Computed values

When a Cu atom occupying an In lattice site in corundum-type indium sesquioxide (1 of 12 replaced) is calculated with PBEsol, the substitution energy is 3.83 eV.
When Y3Zn2Ga (space group P4/mmm) is calculated with HSE06, the computed band gap is 0.00 eV.